{"formula": "monoclinic Ti2BN", "sg": "P21/m, #11", "case": "(113) face", "xc": "r²SCAN", "WF [eV]": 3.64}
{"formula": "triclinic Ru5ZnAl7", "sg": "P-1, #2", "case": "(310) face", "xc": "r²SCAN", "WF [eV]": 4.76}
{"formula": "tetragonal ScHfSi", "sg": "P4/nmm, #129", "case": "(001) face", "xc": "r²SCAN", "WF [eV]": 3.20}
{"formula": "Fe2Al3", "sg": "I4/mmm", "case": "(001) surface", "xc": "r²SCAN", "WF [eV]": 3.28}
{"formula": "monoclinic ordered Zr0.75Ti0.25C", "sg": "C2/m, #12", "case": "(31-1) face", "xc": "r²SCAN", "WF [eV]": 4.12}
{"formula": "orthorhombic MgRhSn2", "sg": "Pnma, #62", "case": "(001) face", "xc": "r²SCAN", "WF [eV]": 3.97}
{"formula": "MgCo3B2", "sg": "P6/mmm", "case": "(21-31) surface, no spin", "xc": "r²SCAN", "WF [eV]": 4.50}
{"formula": "orthorhombic ScTaB3", "sg": "Cmcm, #63", "case": "(131) face", "xc": "r²SCAN", "WF [eV]": 4.04}
{"formula": "Be3TaN3", "sg": "P63/mmc", "case": "(10-12) surface", "xc": "r²SCAN", "WF [eV]": 4.22}
{"formula": "tetragonal U4Zr5C9", "sg": "I4/mmm, #139", "case": "(001) face", "xc": "GGA-PBEsol", "WF [eV]": 2.80}
{"formula": "tetragonal Ga4RhN5", "sg": "P-4m2, #115", "case": "(001) face", "xc": "r²SCAN", "WF [eV]": 5.36}
{"formula": "tetragonal Ni2Pt3", "sg": "I4/mmm, #139", "case": "(105) face", "xc": "r²SCAN", "WF [eV]": 5.12}